Computed values

We ran hybrid DFT (HSE06) on N on O's site next to Zn on Ga's site in InGaZnO4 in P2/m (Ga and Zn ordered in rows, charge +1, spin 1/2, on the O site with 2 Ga and 2 Zn at a mean 1.99 Å, about Cs symmetry, nucleus: In with 6 O at 2.11 to 2.21 Å, 2.97 Å from the atom with the most spin) (remark: this charge is never the stable one; the isotropic part lacks core polarization) and found that its isotropic hyperfine coupling constant a_iso for ¹¹⁵In is -37.8 MHz and its b(¹¹⁵In) (A∥ = a + 2b) is -0.85 MHz.
We ran rev-vdW-DF2//r2SCAN+rVV10 on the etch step (*O)3Si(OH) + HF(g) + HF(g) → (*O)3SiF + HF(g) + H2O(g) (HF replacing OH, with a second HF as the proton's relay) on α-cristobalite SiO2(101) with 4.9 single silanols per nm² (1.63 nm² cell) (remark: r2SCAN+rVV10 missed its lab check on barriers) and found that its ΔE‡ relative to the adsorbed state is 0.78 eV, its energy of the TS referenced to the separated reactants is -0.32 eV, its Ea,rev (from the adsorbed products) is 1.30 eV and its highest overall barrier between any state and a later state, with the desorption step counted is 1.32 eV.